compound & space group & theory & result \\
\hline
MnSnVCl6 & P-31c & r2SCAN+U+rVV10 & electron mass (in the ab plane) 1.3 m_e; electron mass (along c) 0.88 m_e \\
BaCu2Sb2Se6 & P-1 & r2SCAN+rVV10 & nearest neighbours (Cu–Se) 2.38 Å; nearest neighbours (Sb–Se) 2.62 Å; nearest neighbours (Ba–Se) 3.25 Å \\
Na$_{3}$Cr$_{2}$MoO$_{6}$ & C2/m, no. 12 & r2SCAN+U & hole mass (at 8° from a) 1.8 m_e; hole mass (along b) 3.0 m_e; hole mass (at 8° from the normal to the ab plane) 5.0 m_e \\
Sr$_{2}$AgIrO$_{6}$ & P-1, no. 2 & DFT-r2SCAN & electrons per atom (filled shells, Ag 4d) 9.4; band centre from the valence band top (filled shells, Ag 4d) -3.44 eV; electrons per atom (filled shells, Ir 5d) 6.0; band centre from the valence band top (filled shells, Ir 5d) -5.16 eV; electrons per atom (filled shells, O 2p) 5.0; band centre from the valence band top (filled shells, O 2p) -2.92 eV \\
Ca$_{3}$Ni$_{2}$Ga$_{4}$ & C2/m, no. 12 & DFT-r2SCAN & resistivity times mean free path along worst axis 40.5 ×10⁻¹⁶ Ω m² \\
Cu$_{2}$SiO$_{3}$ & Cmc2$_{1}$, no. 36 & DFT-r2SCAN & mean Bader charge (Cu) 0.64 e; mean Bader charge (Si) 3.34 e; mean Bader charge (O) -1.54 e \\
YPtGe & Pnma, no. 62 & DFT-r2SCAN & mean Bader basin volume (Y) 14.7 Å³; mean Bader basin volume (Pt) 25.3 Å³; mean Bader basin volume (Ge) 18.1 Å³ \\
ScP3O9 & Cc & DFT-r2SCAN & r2SCAN gap without the coupling 5.86 eV \\